DFT results

Q: What does HSE06 give for tetragonal Cu1 Ir3 Zn4 [I4/mmm] (remark: doubtful: it includes the strain energy of another functional's geometry)?
A: The ΔEf is -0.2 eV/atom.